First-principles data

Q: What does DFT (r2SCAN) give for CuAg8 (I4/mmm, tetragonal)?
A: The heat of formation is 0.03 eV/atom.